Simulation summary

compound; space group; system; theory; remark; electron work function [eV]
MoMn2Ga(110) surface; Fm-3m; 6.2 Å thick film; DFT (PBEsol); -; 4.8
Co2Cu2Al(10-11) surface; R-3m; 6.6 Å thick film; r2SCAN meta-GGA; doubtful; 4.3
K2BF6(010) surface; Cm; 5.2 Å thick film; r2SCAN+rVV10; -; 7.0
FeIn2Se4(101) surface; I-42m; 5.1 Å thick film; DFT-LDA; -; 5.0
Zr5VRu4(101) surface; P4/mmm; 12.7 Å thick film; HSE06 hybrid DFT; doubtful; 3.7
Mg2Ga(10-10) surface; P-62m; 13.4 Å thick film; r2SCAN+SOC; -; 3.9
Mg5Y(10-10) surface; R32; 8.0 Å thick film; DFT (PBEsol); -; 3.3
pyrite-type GeN2; Pa-3; (110) surface, 6.6 Å film; DFT (PBEsol); doubtful; 5.0
NbW2Mo4(110) surface; Fmmm; 5.1 Å thick film; r2SCAN meta-GGA; -; 4.1
HfNb2MoC4(010) surface; C2/m; 7.9 Å thick film; r2SCAN meta-GGA; -; 3.7
Ta6WMo(100) surface; I4/mmm; 6.9 Å thick film; r2SCAN+SOC; -; 4.8
Hf3Ru2Ni(110) surface; P4/mmm; 11.3 Å thick film; optPBE-vdW; -; 4.4
K2NbCl2Br4; C2/m; (001) surface, 11.8 Å film; r2SCAN meta-GGA; -; 4.2
In2Sn5; Immm; (100) surface, 8.5 Å film; HSE06 hybrid DFT; -; 4.0
CaAg2GeSi; I4mm; (100) surface, 8.5 Å film; HSE03; -; 3.9
La5NS4; R-3m; (100) surface, 13.6 Å film; DFT (PBEsol); -; 3.5
Ti3MoC3(001) surface; Cmcm; 4.3 Å thick film; DFT (PBEsol); -; 4.0
TiRuRhZn; -; (110) surface slab, ~8 Å thick, outermost Rh replaced by Pd; optB86b-vdW; -; 4.7
Y3FeAg(010) surface; P21/m; 7.6 Å thick film; r2SCAN meta-GGA; -; 2.7
LaCo2Ga5(010) surface; Immm; 6.8 Å thick film; r2SCAN meta-GGA; -; 4.2
Ba2Sr2Zn; -; (001) surface slab, about 13 Å thick, orientation given in the ordered crystal's axes, with calcium in place of the outermost strontium; HSE12s; -; 2.8
In6Ga2Bi(010) surface; C2/m; 9.4 Å thick film; DFT-LDA; -; 4.2
YHfNi2Al4; Amm2; (010) surface, 4.1 Å film; AM05; -; 3.7
CrRh2(010) surface; Cmcm; 20.5 Å thick film; r2SCAN+rVV10; -; 5.1